Computed values

Compound & Symmetry & System & Functional & Remark & Result \\
\hline
hexagonal MnCoGe & P6$_{3}$/mmc, no. 194 & Ga$_{Ge}$ defect, on 1 of 12 sublattice sites & GGA-PBEsol & - & electronic density of states near the Fermi level (within about 0.4 eV) 0.780 states/eV per atom; spin polarization ratio near the Fermi energy -11.14 %; total spin magnetic moment of the cell 35.08 μB; largest single-site spin moment (m$_{max}$) 2.542 μB \\
YSc2Cu & Cmcm & neutral Sc vacancy, 32-atom cell, from the pure elements & GGA-PBEsol & - & defect formation enthalpy ΔH$_{f}$ 1.82 eV \\
InTe & I4/mcm & Er substituting for In (4-fold site), 1 in 16 & GGA-PBEsol & - & energy of substitution -2.13 eV \\
Mg2 O3 V1 & Immm, no. 71 & v$_{V}^{0}$ defect, 48-atom cell, μ$_{i}$ = μ$_{i}$(pure element) & MS1 & doubtful: it includes the strain energy of another functional's geometry & defect formation enthalpy ΔH$_{f}$ 0.80 eV \\
ilmenite zinc tin trioxide (10$\bar{1}$1) surface & - & 13.1 Å thick film & GGA-PBEsol & - & CBM depth below vacuum 5.52 eV \\
Ag1 As2 La2 S1 & C2/m, no. 12 & - & r²SCAN & - & electron band mass 0.58 mₑ \\
Pd1 Rh3 (1 0 0) surface & I4/mmm, no. 139 & 7.6 Å thick film & r²SCAN & - & WF 5.13 eV \\
In3 Te4 & R$\bar{3}$m, no. 166 & Sr$_{In}$ defect (site 1 of 2), on 1 of 12 sublattice sites & rVV10 & - & electronic density of states near the Fermi level (within about 0.4 eV) 0.319 states/eV per atom \\
C2 Ga1 Se1 Ti4 (11$\bar{2}$0) surface & P$\bar{6}$m2, no. 187 & 7.8 Å thick film & r²SCAN & - & calculated band gap E$_{g}$ 0.00 eV \\
Ag2 Bi1 Hg6 O12 Sb1 & R$\bar{3}$, no. 148 & - & GGA-PBEsol & - & shear modulus (VRH average) 17.20 GPa; Young's modulus (Voigt–Reuss–Hill average) 46.67 GPa; highest Gamma-point phonon wavenumber of the calculated cell 642.3 cm⁻¹; longitudinal sound velocity v$_{l}$ (polycrystalline) 2.865 km/s \\
C1 Sc5 & R$\bar{3}$m, no. 166 & - & MACE-MPA-0 (machine-learned potential) & - & formation enthalpy -0.22 eV atom⁻¹ \\
C4 N1 Zr5 (0 1 0) surface & Immm, no. 71 & 9.3 Å thick film & r²SCAN & - & avg. NN distance r$_{NN}$ 2.270 Å; slab thickness between the outermost nuclei 7.024 Å; separation of the closest pair of atoms 2.194 Å \\
In3Al5P6Sb2 & Cm & neutral Sb vacancy (next to 4 Al), 48-atom cell & WC & - & electronic density of states near the Fermi level (within about 0.4 eV) 0.076 states/eV per atom \\
keithconnite (Pd$_{20}$Te$_{7}$) & - & Co$_{Pd}$ defect (site 1 of 4), on 1 of 20 sublattice sites & HSEsol & - & electronic density of states near the Fermi level (within about 0.4 eV) 0.310 states/eV per atom; spin polarization ratio near the Fermi energy -1.27 %; total spin magnetic moment of the cell 2.07 μB; largest single-site spin moment (m$_{max}$) 2.022 μB \\
Ca2 Ga6 Y1 & - & (10$\bar{1}$0) slab, ~13 Å thick ({11-20} of the parent hexagonal lattice), outermost Ca replaced by Cd & r²SCAN & - & WF 4.64 eV \\
Cd1 Mg1 S2 Se2 Zn2 & Cm, no. 8 & - & MACE-MPA-0 (machine-learned potential) & - & volume per atom 24.2 Å^3/atom \\